DFT results

interface between Ag(111) and PbWO4(001) (scheelite structure)
functional: r2SCAN+rVV10
remark: this method failed a lab check: a work of adhesion's change between two substrates
work of separation: 0.530 J/m²
work of adhesion (at most twice the metal's surface energy): 0.525 J/m²
contact angle: 125 degrees

Pnnm OsAs2(001) on top of R3m MoS2(0001)
functional: r2SCAN+rVV10
work of separation: 0.867 J/m²
shortest distance across: 2.44 Å
interface dipole: -0.378 eV

Fm-3m MnSe(100) on top of P63mc ZnO(11-20)
functional: r2SCAN+rVV10
work of separation: 1.74 J/m²
shortest distance across: 2.09 Å
interface dipole: 0.00149 eV

Im-3m Li(100) on top of Fm-3m VN(100)
functional: r2SCAN+rVV10
work of separation: 1.74 J/m²
shortest distance across: 1.89 Å
contact potential: -0.681 eV